Simulation summary

r²SCAN+rVV10 predicts that NbS4I (space group C2/c, #15) has an elastic constant (C11) of 24.1 GPa, an elastic constant (C12) of 7.8 GPa, an elastic constant (C13) of 18.9 GPa, an elastic constant (C22) of 27.7 GPa, an elastic constant (C23) of 7.7 GPa and an elastic constant (C33) of 123 GPa.
r²SCAN gives YAgPb (space group P-62m, #189) an elastic constant (C11) of 112 GPa, an elastic constant (C12) of 42.5 GPa, an elastic constant (C13) of 58.1 GPa, an elastic constant (C33) of 113 GPa and an elastic constant (C44) of 45.8 GPa.
r²SCAN gives lacunar spinel GaTi4S8 an elastic constant (C11) of 113 GPa, an elastic constant (C12) of 48.4 GPa and an elastic constant (C44) of 43.5 GPa.
r²SCAN+U gives Fe3(HPO4)4·4H2O (space group P21/c, #14) an elastic constant (C46) of 0.9 GPa.
r²SCAN gives ZrAgZn2 (space group Fm-3m) an elastic constant (C11) of 152 GPa, an elastic constant (C12) of 96.0 GPa and an elastic constant (C44) of 58.9 GPa.
r²SCAN+rVV10 gives C24H26Br2Si2 (space group P-1) an elastic constant (C24) of 0.0 GPa, an elastic constant (C25) of -0.4 GPa, an elastic constant (C26) of -0.3 GPa, an elastic constant (C34) of 1.1 GPa, an elastic constant (C35) of 1.2 GPa and an elastic constant (C36) of 4.4 GPa.
r²SCAN gives TiZn6Al (space group Cmmm) an elastic constant (C11) of 135 GPa, an elastic constant (C12) of 75.4 GPa, an elastic constant (C13) of 89.3 GPa, an elastic constant (C22) of 155 GPa, an elastic constant (C23) of 26.2 GPa and an elastic constant (C33) of 196 GPa.
r²SCAN gives BaAg3As2 (space group C2/m, #12) an elastic constant (C11) of 102 GPa, an elastic constant (C12) of 45.5 GPa, an elastic constant (C13) of 51.9 GPa, an elastic constant (C22) of 97.9 GPa, an elastic constant (C23) of 42.9 GPa and an elastic constant (C33) of 88.0 GPa.